* amorphous Al2O3 between Pt(111) electrodes, Al atom (bonded to 4 O at 1.74 to 1.79 Å; 2.9 Å into the amorphous Al2O3 from the electrode's outer plane) in a stack: r²SCAN ΔSCF (remark: atoms' shifts narrowly missed their lab check; one small model of the interface; the oxide's binding energies are probably too high) binding energy of the aluminum 2p core level from the Fermi energy, calibrated using one experimental line 73.58 eV
* amorphous Al$_2$O$_3$ film with TiN(001) top and bottom electrodes and 5.2 × 10¹⁴ cm⁻² of extra oxygen, added Al atom (bonded to 5 O at 1.84 to 2.02 Å and 1 N at 2.04 Å; 2.0 Å into the amorphous Al2O3 from the electrode's outer plane) at Al on Ti's site (2.0 Å into the amorphous Al2O3 from the electrode's outer plane) in a stack: PBEsol ΔSCF on r²SCAN geometries (remark: atoms' shifts narrowly missed their lab check; one small model of the interface; the stack has a lower, rebuilt form; includes a wider rearrangement of the stack; atoms move off their sites; the oxide's binding energies are probably too high) binding energy of the aluminum 2p core level from the Fermi energy, calibrated using one experimental line 74.34 eV
* amorphous Al2O3 between W(110) electrodes with 6.2 more O per nm², Al atom (bonded to 3 O at 1.79 to 1.93 Å and 2 W at 2.62 to 2.73 Å; 2.1 Å into the amorphous Al2O3 from the electrode's outer plane) in a stack: PBEsol ΔSCF on r²SCAN geometries (remark: atoms' shifts narrowly missed their lab check; one small model of the interface; the stack has a lower, rebuilt form; the oxide's binding energies are probably too high) binding energy of the aluminum 2p core level from the Fermi energy, calibrated using one experimental line 73.98 eV
* a-Al$_2$O$_3$/bixbyite In$_2$O$_3$(001), mean line of the regular Al atoms inside the amorphous Al2O3 in a stack: r²SCAN ΔSCF on HSE06 geometries (remark: one small model of the interface) core-level Al 2p binding energy (from the valence band maximum of bixbyite In2O3, calibrated to one measured line) 72.52 eV